beta-Ga$_{2}$O$_{3}$, Sn-S pair ($\mathrm{Sn_{Ga}}$–$\mathrm{S_{O}}$); HSE06; complex binding energy for $\mathrm{S_{O}}$ (q = +2) + $\mathrm{Sn_{Ga}}$ (q = +1) -> ($\mathrm{S_{O}}$–$\mathrm{Sn_{Ga}}$) (q = +3) (isolated defects minus complex): -0.98 eV; complex binding energy for $\mathrm{S_{O}}$ (q = 0) + $\mathrm{Sn_{Ga}}$ (q = +1) -> ($\mathrm{S_{O}}$–$\mathrm{Sn_{Ga}}$) (q = +1) (isolated defects minus complex): -0.18 eV
wurtzite BeO, vacancy-F pair ($\mathrm{V_{Be}}$–$\mathrm{F_{O}}$); HSE06 (remark: some electrons of F_O(-3) may be the host's own); complex binding energy for E$_{F}$ at the CBM (isolated defects minus complex): -1.53 eV
bixbyite In$_{2}$O$_{3}$ in Ia-3, vacancy-Si pair ($\mathrm{V_{In}}$–$\mathrm{Si_{In}}$); HSE06 (remark: the host may rearrange around Si_In–v_In(+3); v_In(+2) can rearrange into a lower defect; the host may rearrange around v_In(+2)); complex binding energy for Fermi level at the host's own trapped hole's level (isolated defects minus complex): 0.83 eV
alpha-quartz SiO$_{2}$, Li-S pair ($\mathrm{Li_{i}}$–$\mathrm{S_{O}}$); HSE06 (remark: S_O–Li_i(+1) is lower with its parts further apart; S_O(+2) may not be converged; the host may rearrange around S_O(+2)); complex binding energy for E$_{F}$ at the VBM (isolated defects minus complex): -2.10 eV
GaN, Sc-C pair ($\mathrm{Sc_{Ga}}$–$\mathrm{C_{Ga}}$); HSE06; complex binding energy for E$_{F}$ at the VBM (isolated defects minus complex): 0.64 eV; complex binding energy for E$_{F}$ at midgap (isolated defects minus complex): 0.38 eV; complex binding energy for E$_{F}$ at the CBM (isolated defects minus complex): 0.45 eV; complex binding energy for neutral defects (isolated defects minus complex): 0.45 eV
InGaZnO$_{4}$ in P2/m, zinc divacancy ($\mathrm{V_{Zn}}$–$\mathrm{V_{Zn}}$), compositionally ordered alloy; r2SCAN (remark: v_Zn–v_Zn(-4) may not be converged; v_Zn–v_Zn can rearrange into a lower defect); complex binding energy for $\mathrm{V_{Zn}}$ (q = -2) + $\mathrm{V_{Zn}}$ (q = -2) -> ($\mathrm{V_{Zn}}$–$\mathrm{V_{Zn}}$) (q = -4) (isolated defects minus complex): -1.32 eV
β-Si3N4 in P63/m, Ti on Si's site next to interstitial H; HSE06 (remark: some electrons of Ti_Si–H_i(-3) may be the host's own); complex binding energy for $\mathrm{Ti_{Si}}$ (q = -2) + $\mathrm{H_{i}}$ (q = -1) -> ($\mathrm{Ti_{Si}}$–$\mathrm{H_{i}}$) (q = -3) (isolated defects minus complex): -0.28 eV
monoclinic ZrO$_{2}$, Ga-Al pair ($\mathrm{Ga_{Zr}}$–$\mathrm{Al_{Zr}}$); PBE0 (remark: the host may rearrange around Al_Zr–Ga_Zr(+1); the host may rearrange around Al_Zr(+1)); complex binding energy for $\mathrm{Al_{Zr}}$ (q = +1) + $\mathrm{Ga_{Zr}}$ (q = 0) -> ($\mathrm{Al_{Zr}}$–$\mathrm{Ga_{Zr}}$) (q = +1) (isolated defects minus complex): 1.71 eV
GaAs, H-vacancy pair ($\mathrm{H_{i}}$–$\mathrm{V_{Ga}}$); HSE06 (remark: v_Ga–H_i can rearrange into a lower defect; v_Ga can rearrange into a lower defect); complex binding energy for E$_{F}$ at the VBM (isolated defects minus complex): 1.44 eV; complex binding energy for E$_{F}$ at midgap (isolated defects minus complex): 2.20 eV; complex binding energy for E$_{F}$ at the CBM (isolated defects minus complex): 1.34 eV; complex binding energy for neutral defects (isolated defects minus complex): 2.79 eV
ordered Hf$_{0.5}$Zr$_{0.5}$O$_{2}$ in Pc, La-Al pair ($\mathrm{La_{Zr}}$–$\mathrm{Al_{Hf}}$), compositionally ordered alloy; HSE06 (remark: Al_Hf–La_Zr can rearrange into a lower defect); complex binding energy for E$_{F}$ at midgap (isolated defects minus complex): 0.13 eV; complex binding energy for E$_{F}$ at the CBM (isolated defects minus complex): 0.13 eV
monoclinic HfO$_{2}$ in P2$_{1}$/c, F-Ti pair ($\mathrm{F_{i}}$–$\mathrm{Ti_{Hf}}$); HSE06 (remark: Ti_Hf–F_i can rearrange into a lower defect; F_i can rearrange into a lower defect); complex binding energy for E$_{F}$ at midgap (isolated defects minus complex): 0.19 eV; complex binding energy for E$_{F}$ at the CBM (isolated defects minus complex): -0.14 eV
BN in F-43m, Si-Be pair ($\mathrm{Si_{B}}$–$\mathrm{Be_{B}}$); HSE06; complex binding energy for E$_{F}$ at the VBM (isolated defects minus complex): 0.87 eV; complex binding energy for E$_{F}$ at midgap (isolated defects minus complex): 0.87 eV; complex binding energy for E$_{F}$ at the CBM (isolated defects minus complex): 0.74 eV; complex binding energy for neutral defects (isolated defects minus complex): 6.63 eV
alpha-quartz GeO$_{2}$, Hf-Hf pair ($\mathrm{Hf_{Ge}}$–$\mathrm{Hf_{Ge}}$); PBE0; complex binding energy for $\mathrm{Hf_{Ge}}$ (q = 0) + $\mathrm{Hf_{Ge}}$ (q = +1) -> ($\mathrm{Hf_{Ge}}$–$\mathrm{Hf_{Ge}}$) (q = +1) (isolated defects minus complex): 0.50 eV; complex binding energy for $\mathrm{Hf_{Ge}}$ (q = 0) + $\mathrm{Hf_{Ge}}$ (q = 0) -> ($\mathrm{Hf_{Ge}}$–$\mathrm{Hf_{Ge}}$) (q = 0) (isolated defects minus complex): -0.15 eV
Ge, C-C pair ($\mathrm{C_{Ge}}$–$\mathrm{C_{Ge}}$); HSE06; complex binding energy for E$_{F}$ at the VBM (isolated defects minus complex): -1.11 eV; complex binding energy for E$_{F}$ at midgap (isolated defects minus complex): -1.11 eV; complex binding energy for E$_{F}$ at the CBM (isolated defects minus complex): -0.69 eV; complex binding energy for neutral defects (isolated defects minus complex): -1.11 eV
ZnO, H-Na pair ($\mathrm{H_{i}}$–$\mathrm{Na_{Zn}}$); HSE06 (remark: a level of Na_Zn may be missing); complex binding energy for E$_{F}$ at the VBM (isolated defects minus complex): 0.98 eV; complex binding energy for E$_{F}$ at midgap (isolated defects minus complex): 0.98 eV; complex binding energy for E$_{F}$ at the CBM (isolated defects minus complex): 0.98 eV; complex binding energy for neutral defects (isolated defects minus complex): 3.51 eV
Si$_{2}$N$_{2}$O in Cmc2$_{1}$, N-C pair ($\mathrm{N_{O}}$–$\mathrm{C_{N}}$); HSE06; complex binding energy for E$_{F}$ at the VBM (isolated defects minus complex): 0.85 eV; complex binding energy for E$_{F}$ at midgap (isolated defects minus complex): -0.52 eV; complex binding energy for E$_{F}$ at the CBM (isolated defects minus complex): -0.66 eV; complex binding energy for neutral defects (isolated defects minus complex): 0.23 eV
Si, Fe-In pair ($\mathrm{Fe_{i}}$–$\mathrm{In_{Si}}$); r2SCAN; complex binding energy for $\mathrm{In_{Si}}$ (q = -1) + $\mathrm{Fe_{i}}$ (q = +1) -> ($\mathrm{In_{Si}}$–$\mathrm{Fe_{i}}$) (q = 0) (isolated defects minus complex): 0.67 eV
alpha-Al$_{2}$O$_{3}$ in R-3c, O-H pair ($\mathrm{O_{i}}$–$\mathrm{H_{i}}$); HSE06 (remark: the host may rearrange around H_i–O_i(-3)); complex binding energy for $\mathrm{H_{i}}$ (q = -1) + $\mathrm{O_{i}}$ (q = -2) -> ($\mathrm{H_{i}}$–$\mathrm{O_{i}}$) (q = -3) (isolated defects minus complex): -0.25 eV
2H-MoS$_{2}$ in P6$_{3}$/mmc, H-vacancy pair ($\mathrm{H_{i}}$–$\mathrm{V_{Mo}}$); HSE06; complex binding energy for $\mathrm{V_{Mo}}$ (q = -1) + $\mathrm{H_{i}}$ (q = +1) -> ($\mathrm{V_{Mo}}$–$\mathrm{H_{i}}$) (q = 0) (isolated defects minus complex): 1.65 eV; complex binding energy for $\mathrm{V_{Mo}}$ (q = -2) + $\mathrm{H_{i}}$ (q = +1) -> ($\mathrm{V_{Mo}}$–$\mathrm{H_{i}}$) (q = -1) (isolated defects minus complex): 2.09 eV; complex binding energy for $\mathrm{V_{Mo}}$ (q = -2) + $\mathrm{H_{i}}$ (q = 0) -> ($\mathrm{V_{Mo}}$–$\mathrm{H_{i}}$) (q = -2) (isolated defects minus complex): 2.12 eV
C in Fd-3m, interstitial H next to interstitial H; HSE06; complex binding energy for E$_{F}$ at the VBM (isolated defects minus complex): -0.48 eV; complex binding energy for E$_{F}$ at midgap (isolated defects minus complex): 2.59 eV; complex binding energy for E$_{F}$ at the CBM (isolated defects minus complex): -0.16 eV; complex binding energy for neutral defects (isolated defects minus complex): 2.59 eV
zinc-blende InP in F-43m, Cd on In's site next to a vacancy of In; r2SCAN (remark: Cd_In–v_In can rearrange into a lower defect; v_In can rearrange into a lower defect); complex binding energy for $\mathrm{Cd_{In}}$ (q = -1) + $\mathrm{V_{In}}$ (q = -2) -> ($\mathrm{Cd_{In}}$–$\mathrm{V_{In}}$) (q = -3) (isolated defects minus complex): -0.33 eV
MgO in Fm-3m, Li on Mg's site next to a vacancy of Mg; HSE06 (remark: the host may rearrange around Li_Mg–v_Mg(+1)); complex binding energy for $\mathrm{Li_{Mg}}$ (q = 0) + $\mathrm{V_{Mg}}$ (q = +1) -> ($\mathrm{Li_{Mg}}$–$\mathrm{V_{Mg}}$) (q = +1) (isolated defects minus complex): 1.16 eV
A-type La$_{2}$O$_{3}$, oxygen–lanthanum divacancy ($\mathrm{V_{O}}$–$\mathrm{V_{La}}$); HSE06 (remark: the host may rearrange around v_La–v_O(+2); a lower state of v_La–v_O(+2) may be missing; the host may rearrange around v_La(0)); complex binding energy for Fermi level at the host's own trapped hole's level (isolated defects minus complex): 0.92 eV
cubic Y2O3 in Ia-3, Al on Y's site next to Si on Y's site; PBE0 (remark: the host may rearrange around Al_Y–Si_Y(+3)); complex binding energy for $\mathrm{Al_{Y}}$ (q = +1) + $\mathrm{Si_{Y}}$ (q = +2) -> ($\mathrm{Al_{Y}}$–$\mathrm{Si_{Y}}$) (q = +3) (isolated defects minus complex): 0.69 eV
α-SnO, H-Y pair ($\mathrm{H_{i}}$–$\mathrm{Y_{Sn}}$); HSE06; complex binding energy for E$_{F}$ at the VBM (isolated defects minus complex): 0.32 eV; complex binding energy for E$_{F}$ at midgap (isolated defects minus complex): 0.93 eV; complex binding energy for E$_{F}$ at the CBM (isolated defects minus complex): 1.54 eV; complex binding energy for neutral defects (isolated defects minus complex): 1.54 eV
AlN, Li-B pair ($\mathrm{Li_{Al}}$–$\mathrm{B_{Al}}$); HSE06 (remark: the host may rearrange around B_Al–Li_Al(+2)); complex binding energy for $\mathrm{B_{Al}}$ (q = +1) + $\mathrm{Li_{Al}}$ (q = +1) -> ($\mathrm{B_{Al}}$–$\mathrm{Li_{Al}}$) (q = +2) (isolated defects minus complex): 0.50 eV
rhombohedral LaAlO3 in R-3c, Sr on La's site next to a vacancy of Al; HSE06 (remark: the host may rearrange around Sr_La–v_Al(0)); complex binding energy for neutral defects (isolated defects minus complex): 1.49 eV
zircon (ZrSiO$_{4}$), H-F pair ($\mathrm{H_{i}}$–$\mathrm{F_{O}}$); r2SCAN (remark: the host may rearrange around F_O(-1)); complex binding energy for $\mathrm{F_{O}}$ (q = -1) + $\mathrm{H_{i}}$ (q = -1) -> ($\mathrm{F_{O}}$–$\mathrm{H_{i}}$) (q = -2) (isolated defects minus complex): 0.04 eV
GaP, S-O pair ($\mathrm{S_{P}}$–$\mathrm{O_{P}}$); HSE06; complex binding energy for $\mathrm{O_{P}}$ (q = +1) + $\mathrm{S_{P}}$ (q = +1) -> ($\mathrm{O_{P}}$–$\mathrm{S_{P}}$) (q = +2) (isolated defects minus complex): -0.20 eV